Simulation summary

When substitutional scandium on the aluminum site in InAl7N8 [Cm] (ordered-alloy cell, site 2a, N coordination number 4, mean interatomic distance to these N atoms 1.91 Å) is calculated with DD-RSH-CAM, the emission linewidth at 300 K for electron capture by the +1 charge state is 0.53 eV. We ran DD-RSH-CAM on substitutional vanadium on the zinc site in MgZn3Se4 [P-43m] (ordered alloy) (remark: this method missed its lab check on levels) and found that its emission linewidth at 300 K for electron capture by the +1 charge state is 0.41 eV. We ran DD-RSH-CAM on substitutional arsenic on the zinc site in MgZnSe2 [P-4m2] (ordered alloy) and found that its FWHM at 300 K of the luminescence from hole capture by a centre of charge 0 is 0.56 eV. When substitutional niobium on the aluminum site in MgAl2O4 spinel is calculated with DD-RSH-CAM, the emission linewidth at 300 K for electron capture by the +2 charge state is 0.85 eV. We ran DD-RSH-CAM on substitutional zirconium on the zinc site in zinc-blende ZnS [F-43m] and found that its FWHM at 300 K of the luminescence from hole capture by a centre of charge +1 is 0.37 eV. When cobalt at an interstitial site in HfZrO4 [P-1] (ordered alloy) is calculated with HSE06 hybrid DFT (remark: a lower state may be missing; this method missed its lab check on levels), the FWHM at 300 K of the luminescence from hole capture by a centre of charge +1 is 0.75 eV. When substitutional boron on the aluminum site in wurtzite AlN is calculated with HSE06 hybrid DFT, the emission linewidth at 300 K for electron capture by the +1 charge state is 0.76 eV. When substitutional palladium on the yttrium site in rhombohedral YOF is calculated with HSE06 hybrid DFT, the FWHM at 300 K of the luminescence from hole capture by a centre of charge -2 is 0.81 eV.